Simulation summary

HSE06 predicts that Rb replacing Sr (site 2 of 3) in Sr<sub>3</sub>Mn<sub>2</sub>FeO<sub>9</sub> (strontium manganese iron oxide) [P3m1] (1 in 9) (remark: doubtful: it includes the strain energy of another functional's geometry) has an energy of substitution of 5.68 eV.
HSE06 predicts that the (010) face of As<sub>2</sub>Cs<sub>2</sub>In<sub>2</sub>O [C2/m] (6.5 Å film) has a computed lowest direct bandgap of 1.522 eV.
PBEsol predicts that AsBiK<sub>6</sub> [P-6m2] has a bulk modulus of 13 GPa.
PET-OMat-S (machine-learned potential) gives Nb2AsP [Imm2] a volume of 17.0 Å^3/atom.
r2SCAN predicts that the (010) face of HfPdSb (hafnium palladium antimonide) [Pnma] (10.9 Å film) has an electronic DOS in a window of about ±0.2 eV centered on the Fermi energy of 0.522 states/eV per atom.
PBEsol gives the (101) face of intermetallic RuNi<sub>4</sub>Al<sub>5</sub> [P4/m] (10.7 Å film) a mean nearest-neighbour (NN) spacing of 2.427 Å, a distance between the top and bottom atomic planes of the slab of 9.853 Å and a minimum distance between any two atoms of 2.325 Å.
TM predicts that a slab cut parallel to the (101) plane of intermetallic Mg<sub>3</sub>AuAg<sub>2</sub> (about 9 Å thick ({310} on the underlying cubic axes), with Li for the outermost Ag) has an E<sub>vac</sub> − E<sub>F</sub> of 3.12 eV.
r2SCAN predicts that the (1 1 0) face of francium potassium aluminum chloride (Fr2KAlCl6) [Fm-3m] (d_slab = 15.0 Å) has an ionization energy of 6.53 eV.
r²SCAN+D3(BJ) predicts that Bi replacing Sb (site 1 of 2) in F<sub>5</sub>GeSb [P1] (1 in 4) (remark: doubtful: it includes the strain energy of another functional's geometry) has an energy of substitution of -0.48 eV.
r2SCAN gives the (10-10) face of intermetallic AuNiBi<sub>2</sub> [P-3m1] (3.8 Å film) an E<sub>surf</sub> of 0.41 J m-2.
vdW-DF2 gives Al substituting for Si in MgSnSi2O7 [C2] (1 in 6) (remark: doubtful: it includes the strain energy of another functional's geometry) an energy of substitution of 1.03 eV.
PBEsol gives LaYCu4Si4 [Cmmm] a volume of 15.9 Å^3/atom.
r2SCAN predicts that As replacing Se in Se<sub>2</sub>TeZn<sub>3</sub> [Imm2] (1 in 10) has an energy of substitution of 1.99 eV.
r2SCAN predicts that Se substituting for Cl in LiAgCl2 [I-42d] (1 in 16) has a total spin magnetic moment of the cell of 1 Bohr magnetons and a maximum spin magnetic moment on a single atom of 0.322 Bohr magnetons.
MS1 gives the (100) face of intermetallic NbNiAl<sub>2</sub> [I-4m2] (7.5 Å film) (remark: doubtful: it includes the strain energy of another functional's geometry) an E<sub>surf</sub> of 1.93 J m-2.
r²SCAN+rVV10 gives In replacing Cd (site 6 of 6) in CdS (cadmium sulfide) [Cm] (1 in 18) (remark: doubtful) an energy of substitution of 0.94 eV.
r2SCAN predicts that a neutral Al vacancy in intermetallic Pt<sub>5</sub>Al [P-62m] (36-atom cell) has an average outward movement of the atoms coordinating the defect site of -0.013 Å and a maximum displacement of a host atom from its unrelaxed position of 0.018 Å.
HSE12s predicts that TaNbMo<sub>2</sub>C<sub>2</sub> (tantalum niobium molybdenum carbide) [P3m1] has an electronic DOS in a window of about ±0.4 eV centered on the Fermi energy of 0.305 states/eV per atom.
GAM predicts that a neutral Zn vacancy (site 1 of 3) in intermetallic SrAg<sub>6</sub>Zn<sub>6</sub> [C2/m] (26-atom cell) has an electronic DOS in a window of about ±0.4 eV centered on the Fermi energy of 0.351 states/eV per atom.
r2SCAN gives Ba<sub>3</sub>Pt<sub>7</sub>B<sub>2</sub> (barium platinum boride) [C2/m] an electronic DOS in a window of about ±0.4 eV centered on the Fermi energy of 0.264 states/eV per atom.
MS0 gives Zn replacing Si in Mg<sub>3</sub>Y<sub>3</sub>PtSi<sub>2</sub> (magnesium yttrium platinum silicide) [P31m] (1 in 12) an electronic DOS in a window of about ±0.4 eV centered on the Fermi energy of 0.404 states/eV per atom.
r2SCAN predicts that the (010) face of Nb<sub>2</sub>Mo<sub>3</sub>Si<sub>10</sub> (niobium molybdenum silicide) [Fmmm] (8.0 Å film) has an E<sub>surf</sub> of 2.12 J m-2.
PBEsol gives GaO (gallium oxide) [Immm] a Voigt–Reuss–Hill shear modulus of 51.83 GPa, a modulus of elasticity (Hill average) of 133.4 GPa, a ν (Hill average) of 0.287, a polycrystalline longitudinal sound velocity of 5.727 km/s, a v<sub>t</sub> (polycrystal) of 3.129 km/s and a Debye temperature from elastic constants of 436.9 K.
r2SCAN gives Cd substituting for Cu in SrCuO2 [Cmcm] (1 in 8) a lattice parameter along the a axis of 3.566 Å, a lattice constant b of 16.31 Å, a lattice constant c of 3.976 Å, an average nearest-neighbor distance at the 4-coordinate dopant site of 2.182 Å and a relative variation of the volume per atom of 1.312 %.